According to r2SCAN+rVV10, C16H18Se2 (P-1) has a ΔE_f of -0.05 eV per atom.

At the DFT-r2SCAN level, Sr2Ni2In (C2/c) shows a ΔE_f of -0.17 eV per atom.

At the r2SCAN+rVV10 level, Sr2ZnAsP (Cmc21) shows a ΔE_f of -1.13 eV per atom.

At the DFT-r2SCAN level, BaMgIrGa2 (P4/mmm) shows a ΔE_f of -0.55 eV per atom.

At the DFT-r2SCAN level, Ti4GaC2Sb (P-6m2) shows a ΔE_f of -0.79 eV per atom.

According to DFT-r2SCAN, Li4RhPdCd2 (P-4m2) has a ΔE_f of -0.30 eV per atom.

According to DFT-r2SCAN, ZnGa6Al2 (P-6m2) has a ΔE_f of 0.13 eV per atom.

At the DFT-r2SCAN level, Fe3Pd8 (C2/m) shows a ΔE_f of -0.15 eV per atom.

At the DFT-r2SCAN level, LaRhIr2Al4 (R-3m) shows a ΔE_f of -0.95 eV per atom.

According to DFT-r2SCAN, MgRuCuSn (F-43m) has a ΔE_f of -0.05 eV per atom.

According to DFT-r2SCAN, YPtSi3 (I4mm) has a ΔE_f of -0.76 eV per atom.

At the DFT-r2SCAN level, Sc3AgAl2 (P4/mmm) shows a ΔE_f of -0.40 eV per atom.